LaYSeS [R3m] was studied in r²SCAN, where its formation energy equals -2.25 eV per atom.

Within r²SCAN, NaMgP (sodium magnesium phosphide) [P4/nmm] is found to have a shear modulus of 25.0 GPa, a Young's modulus of 62.2 GPa, a Poisson ratio of 0.24, a density of 2.04 g/cm³, a hydrostatic bulk modulus of 40.6 GPa and a universal anisotropy index of 0.60.

LaRhCuSi₂ (lanthanum rhodium copper silicide) [I4̄m2] was studied in r²SCAN, where its colour CIELAB (L*) equals 70, its colour CIELAB (a*) equals 1, its colour CIELAB (b*) equals 4 and its colour CIELAB (C*) equals 4.

Within r²SCAN, SrCu₂BS₄ [I4̄2m] is found to have an interband ε2 (0.5 eV) of 26, an interband ε2 (0.75 eV) of 9.0, an interband ε2 (1 eV) of 2.7, an interband ε2 (1.25 eV) of 2.8, an interband ε2 (1.5 eV) of 2.2 and an interband ε2 (2 eV) of 1.6.

intermetallic Y₃ZrIr₄ [P4/mmm] was studied in r²SCAN, where its plasma frequency equals 4.17 eV, its rms Fermi velocity equals 5.61 ×10⁵ m/s, its resistivity times mean free path equals 17.4 ×10⁻¹⁶ Ω m², its lowest plasma frequency equals 3.07 eV, its highest plasma frequency equals 5.77 eV and its resistivity times mean free path along best axis equals 10.1 ×10⁻¹⁶ Ω m².

BiSn₃Te₄ (bismuth tin telluride) [R3̄m] was studied in r²SCAN+rVV10, where its interband ε2 (3 eV) equals 10 and its interband ε2 (5 eV) equals 1.8.

Within r²SCAN, Na₂CaBiH (sodium calcium bismuth hydride) [P4/mmm] is found to have a theoretical least direct gap of 1.74 eV and a theoretical band gap with spin-orbit coupling of 0.29 eV.

Within r²SCAN+rVV10, the 193Ir Mössbauer spectrum of Pd2IrTe6 [C2/m] is found to have an isomer shift against Ir metal (Ir) of -0.55 mm/s.

C₁₃H₁₃NO₄ [P1̄] was studied in r²SCAN+rVV10, where its electron density of states mass equals 8.4 m_e, its effective density of conduction states at 300 K equals 6.1e+20 per cm³, its distance to the next conduction band equals 0.00 eV, its hole density of states mass equals 21 m_e, its effective density of valence states at 300 K equals 2.4e+21 per cm³ and its distance to the next valence band equals 0.00 eV.

ZnMnCr2O6 [R3] was studied in r²SCAN+U, where its nearest neighbours (Mn–O) equals 1.91 Å, its nearest neighbours (Cr–O) equals 1.97 Å and its nearest neighbours (Zn–O) equals 1.97 Å.

intermetallic YPdPtAl [P6̄m2] was studied in r²SCAN, where its quadrupole coupling size (Al) equals 12.0 MHz and its highest NQR line (Al) equals 3.60 MHz.

Within r²SCAN, Pd₈Bi₂As (palladium bismuth arsenide) [C2/m] is found to have a states at the Fermi level of 0.47 per eV per atom.

Cu7Ag [Pmmm] was studied in r²SCAN, where its interband ε2 (3 eV) equals 6.6 and its interband ε2 (5 eV) equals 6.4.

Y₂AgSe (yttrium silver selenide) [Cmcm] was studied in r²SCAN, where its absorption of a small sphere in water (400 to 700 nm) equals 33 μm²/μm³ and its absorption of a small sphere in water (700 to 1350 nm) equals 7.1 μm²/μm³.

Within r²SCAN, intermetallic HfNiIr [P6₃/mmc] is found to have a bulk modulus of 234 GPa.

NiPtO₄ (nickel platinum oxide) [Cmmm] was studied in r²SCAN+U, where its mean Bader charge (Ni) equals 1.48 e, its mean Bader charge (Pt) equals 1.95 e and its mean Bader charge (O) equals -0.86 e.

Ba₆Sn₇S₂₀ (barium tin sulfide) [C2/c] was studied in r²SCAN+rVV10, where its electrons per atom (filled shells, Ba 5p) equals 6.0, its band centre from the valence band top (filled shells, Ba 5p) equals -11.76 eV, its electrons per atom (filled shells, Sn 5s) equals 1.2, its band centre from the valence band top (filled shells, Sn 5s) equals -7.98 eV, its electrons per atom (filled shells, Sn 5p) equals 2.0 and its electrons per atom (filled shells, S 3p) equals 4.9.

Ag₃OF₂ [C2/m] was studied in HSE06, where its theoretical band gap equals 1.27 eV.

Within r²SCAN, intermetallic ScW₂Mo₈ [C2/m] is found to have a mean Bader charge (Sc) of 1.34 e, a mean Bader charge (W) of -0.09 e and a mean Bader charge (Mo) of -0.15 e.

CoMnS₄ (cobalt manganese sulfide) [P2₁/c] was studied in r²SCAN, where its formation energy equals -0.51 eV per atom.

intermetallic La₁₆Co₅Ir₃ [Cm] was studied in r²SCAN, where its electrons per atom (filled shells, Ir 5d) equals 8.0 and its band centre from the Fermi level (filled shells, Ir 5d) equals -2.97 eV.

Within r²SCAN, intermetallic Sc₃Zr₂ [C2/m] is found to have an elastic constant (C44) of 31.3 GPa, an elastic constant (C55) of 35.6 GPa, an elastic constant (C66) of 35.9 GPa, an elastic constant (C15) of -2.0 GPa, an elastic constant (C25) of -4.1 GPa and an elastic constant (C35) of 0.3 GPa.

CuZn3 [Cmcm] was studied in r²SCAN, where its interband ε2 (3 eV) equals 18 and its interband ε2 (5 eV) equals 4.3.

BiThNTe₂ [P4/nmm] was studied in r²SCAN+rVV10, where its energy above hull equals 67 meV/atom, its cohesive energy equals 4.86 eV/atom, its density equals 8.20 g/cm³ and its formation energy with spin-orbit coupling equals -1.091 eV/atom.